First-principles data

[rev-vdW-DF2] SiFCH3/Ir(111) adsorption system: closest Si(ads)–Ir(surf) contact = 2.37 Å, intramolecular C–H bond length of the adsorbed species = 1.10 Å, intramolecular C–Si bond length of the adsorbed species = 1.87 Å, intramolecular Si–F bond length of the adsorbed species = 1.63 Å